Calculations on monoclinic FeMo$_{2}$Ni$_{2}$ (space group C2/m, monoclinic) with PET-OMat-S (machine-learned potential) (remark: not the ground state) yield a shear modulus (Hill average) of 77.33 GPa, a Young's modulus (Hill average) of 207.5 GPa, a highest zone-centre vibration of the computed cell of 296.1 cm⁻¹, an energy of mixing from Fe3Ni2 and Mo3Ni2 in the C2/m structure of 7.526 meV/atom, a Poisson's ratio (Hill average) of 0.342 and a longitudinal speed of sound in a polycrystal of 5.815 km/s. With PET-MAD-S 1.6 (machine-learned potential), we obtain for tetragonal Sc$_{2}$PBrCl$_{2}$ (space group P4/mmm, tetragonal) a shear modulus (Hill average) of 40.45 GPa, a Young's modulus (Hill average) of 100.6 GPa, an elastic constant C11 of 147.3 GPa, an elastic constant C12 of 27.30 GPa, an elastic constant C13 of 13.44 GPa and an elastic constant C33 of 188.0 GPa.